formula  space group  functional  result
In2 P2 Sr1  P6₃/mmc, hexagonal  r2SCAN+rVV10  mass density 4.83 g/cc; decomposition energy (negative if stable) -72 meV per atom; E_coh per atom 3.65 eV/atom
Al1 Hf1 Te3  R3̄, rhombohedral  DFT-r2SCAN  mass density 6.05 g/cc; decomposition energy (negative if stable) 107 meV per atom; E_coh per atom 4.04 eV/atom
FeSn  P4/mmm  DFT-r2SCAN  mass density 8.76 g/cc; decomposition energy (negative if stable) 457 meV per atom; E_coh per atom 3.51 eV/atom; Fermi-level density of states 0.41 per eV per atom
As10 Be10 Mn4 Yb1  C2/m, monoclinic  DFT-r2SCAN  mass density 5.13 g/cc; decomposition energy (negative if stable) 20 meV per atom; E_coh per atom 3.62 eV/atom
Au2 O8 Pd5  P1̄, triclinic  DFT-r2SCAN  mass density 8.80 g/cc; decomposition energy (negative if stable) 46 meV per atom; E_coh per atom 3.73 eV/atom
Sc2Hf5O13  R3  DFT-r2SCAN  mass density 8.74 g/cc; E_coh per atom 7.61 eV/atom
As3 In2 Pt1 Sr2  P6̄m2, hexagonal  DFT-r2SCAN  mass density 6.39 g/cc; decomposition energy (negative if stable) 38 meV per atom; E_coh per atom 3.76 eV/atom; Fermi-level density of states 0.32 per eV per atom
Co2 Rh1 Te4  Fd3̄m, cubic  DFT-r2SCAN  mass density 7.98 g/cc; decomposition energy (negative if stable) 114 meV per atom; E_coh per atom 3.57 eV/atom; Fermi-level density of states 0.58 per eV per atom
B1 Cu2 F7  P1̄, triclinic  r2SCAN+U+rVV10  mass density 3.68 g/cc; decomposition energy (negative if stable) 42 meV per atom
Cs3 F10 K1 Na2 O2 Y2  Immm, orthorhombic  r2SCAN+rVV10  mass density 4.07 g/cc; decomposition energy (negative if stable) 47 meV per atom; E_coh per atom 4.74 eV/atom
Ge1 Se1 Sn1 Te1  R3m, rhombohedral  r2SCAN+rVV10  mass density 6.01 g/cc; decomposition energy (negative if stable) 46 meV per atom; E_coh per atom 3.41 eV/atom
Al2 Ga1 Zn1  R3̄m, rhombohedral  r2SCAN+rVV10  mass density 4.93 g/cc; decomposition energy (negative if stable) 44 meV per atom; E_coh per atom 3.01 eV/atom; Fermi-level density of states 0.36 per eV per atom
La1 N11 Si6 Y2  P4bm, tetragonal  DFT-r2SCAN  mass density 4.33 g/cc; decomposition energy (negative if stable) 18 meV per atom; E_coh per atom 6.16 eV/atom
I1 Sb1 W1  P6₃mc, hexagonal  r2SCAN+rVV10  mass density 9.43 g/cc; decomposition energy (negative if stable) 580 meV per atom; E_coh per atom 3.80 eV/atom
O12 Rb4 Si5  P4₂/n, tetragonal  DFT-r2SCAN  mass density 3.19 g/cc; decomposition energy (negative if stable) -3 meV per atom; E_coh per atom 5.66 eV/atom
HfSn2Se4  Pbam  r2SCAN+rVV10  mass density 6.11 g/cc; decomposition energy (negative if stable) 41 meV per atom; E_coh per atom 4.38 eV/atom